Co1 Cu2 Ni9 in P4/mmm by r2SCAN meta-GGA → absolute value of eQV_zz/h at the copper nucleus 2.34 MHz, highest-frequency Cu NQR line 1.17 MHz
Ga3 Ti2 V1 in Immm by r2SCAN meta-GGA → absolute value of eQV_zz/h at the vanadium nucleus 6.74 MHz, highest-frequency V NQR line 1.43 MHz
Ag1 Br6 Na1 Pu1 in P-31c by r²SCAN+rVV10 shifted to the HSE06 gap → calculated onset energy in excess of the band gap Eg 0.12 eV, absorption threshold for vertical transitions at α = 10 μm⁻¹ 2.06 eV, direct absorption coefficient at 589 nm 15 per μm, ideal solar cell efficiency η (thickness L = 0.5 μm, direct absorption) 27.0 %
Er2 O4 Se1 Si1 in Pbcm by HSE06 hybrid DFT (remark: 4f levels left out) → calculated band-gap energy 3.7 eV
B1 Ir2 Rh1 Sc1 in P4/mmm by r2SCAN meta-GGA → CIELAB lightness L* 76, a* value 2, CIELAB b* (+ yellow, − blue) -4, C* (CIELAB color) 5
Ge1 In2 La5 in Pbam by r2SCAN meta-GGA → magnetic moment 0.0 μB/atom
Bi2MnRhO8 in Cmmm by r2SCAN meta-GGA → free-carrier plasma frequency 2.35 eV, Fermi velocity vF (rms) 3.49 ×10⁵ m/s, ρλ 34.8 ×10⁻¹⁶ Ω m², lowest plasma frequency ωp 1.70 eV, Drude plasma energy (maximum over directions) 3.27 eV, resistivity × MFP along the best axis 18.1 ×10⁻¹⁶ Ω m²
Nd1 Tl3 in Pm-3m by r2SCAN meta-GGA → free-carrier plasma energy without interband screening 5.99 eV, lowest volume plasmon energy Ep 10.97 eV, −Re(ε)/Im(ε) at a wavelength of 633 nm 0.79, total solar absorptance of an opaque surface 27 %, luminous transmittance of a 10 nm thick film 23 %, average interband ε₂ between 800 and 2500 nm 46
K2LiCrSe4 in Fddd by HSE06 hybrid DFT → calculated band-gap energy 0.4 eV
ordered Zr2Sn0.5Ge0.5 in P4/mcc by r2SCAN meta-GGA → atomic volume 21 Å³ per atom
Co1 F6 Ru1 in P1 by r²SCAN+U → atomic volume 12 Å³ per atom
Mn1 O12 Sr4 Ti3 in Im-3m by r²SCAN+U → energy separation to the next valence band of the same spin 0.00 eV
Tl2CuUBr8 in P2/m by r²SCAN+U → magnetic moment 0.0 μB/atom
Co1 Ge1 Ru1 Zn1 in F-43m by r2SCAN meta-GGA → ε″ (interband, 3 eV) 10, ε″ (interband, 5 eV) 6.2
Ge3 Ir4 V1 Y2 in P-4m2 by r2SCAN meta-GGA → avg. Bader charge (Y) 1.81 e, avg. Bader charge (V) 1.13 e, avg. Bader charge (Ir) -1.34 e, avg. Bader charge (Ge) 0.20 e
Sc3Au4Zn2 in C2/m by r2SCAN meta-GGA → E_f -0.7 eV/atom